Simulation summary

Compound  Space group  System  Method  Remark  Calculated VBM–CBM gap [eV]  experiment
Y5AsSb4  I4/mmm  -  PBEsol+U  -  0.0  -
AgBaP  I4₁md, tetragonal  -  DFT (LDA)  doubtful: the gap is so narrow that the bands may be crossed or inverted  0.1  -
barium hexafluorosilicate (BaSiF₆)  R3̄m, rhombohedral  -  r²SCAN+SOC  -  8.8  -
Mg3Rh2Au  Cmmm  on the lattice of Mg3Rh2Ni  DFT-HSE06  -  0.0  -
AgZnVS3O  P1  -  BLYP  -  0.7  -
WMoO4  R3m  -  GW (G0W0 from HSE06)  -  1.2  -
CsAlS2  C2/c  -  DFT-HSE06  -  4.5  -
tetragonal scheelite bismuth vanadate  -  -  r²SCAN+D3(BJ)  -  2.4  -
Y₆Ge₂Te₃Se  C2, monoclinic  -  DFT-HSE06  -  0.0  -
In2SnS  I-42d  on the lattice of In2SnSe  DFT-HSE06  -  0.0  -
V₂Ti₄CN  P3̄m1, trigonal  -  MS0  -  0.0  -
RhV  P4/mmm, tetragonal  -  DFT-PBEsol  -  0.0  -
rock-salt gallium nitride  -  +2% uniaxial strain along [001], other dimensions held  DFT-HSE06  -  1.6  unstrained GaN (P63mc): band gap = 3.4 eV (bulk)
Al₂STeSe  Cc, monoclinic  -  r²SCAN0  -  4.3  -
HfSe2Br2  P-1  -  DFT-r2SCAN  -  1.7  -
Pt₃NiLa₄Si₄  C2, monoclinic  at 1 GPa  DFT-HSE06  -  0.0  -
Au₆Cs₂Se₃S  Cm, monoclinic  on the lattice of Fr2Au6Se3S  optB86b-vdW  -  1.8  -
NaHO  Cmc2₁, orthorhombic  -  DFT-HSE06  -  5.3  -
Ni₂BaSbAs  I4mm, tetragonal  -  DFT-PBEsol  -  0.0  -
Ni₃IrTi₂  R3̄m, rhombohedral  -  LDA (VWN)  -  0.0  -
ZnBeTe₂  P4̄m2, tetragonal  -1.6% uniaxial strain along [110]  HSE12s  -  2.5  -
Ba2TiSnS6  Fm-3m  -  DFT (LDA)  -  0.0  -
ZrNi2Cu3  P6/mmm  -  DFT-HSE06  -  0.0  -
BSi₂P  I4̄2d, tetragonal  at 12 GPa  DFT-HSE06  -  0.9  -
Ca₃BaSe₄  P4/mmm, tetragonal  -  DD-RSH-CAM  -  3.5  -
PbZn3Te2Se2  Cmm2  -  DFT-PBEsol  -  0.6  -
Cd₃Zr₂  P4/nmm, tetragonal  on the lattice of Zr2Au3  HSE12s  -  0.0  -
PbRb₂Se₂O₈  R3̄m, rhombohedral  -  DSH  -  7.2  -
Zr₂N  P4₂/mnm, tetragonal  on the lattice of Ti2N  SG4  -  0.0  -
MoTa₄Nb₃  P4/mmm, tetragonal  -  DFT (LDA)  -  0.0  -
CsRbHCl  R3m  -  LC-ωPBE  -  9.4  -
AuBaO₂  C2/m, monoclinic  -  DFT (LDA)  -  1.1  -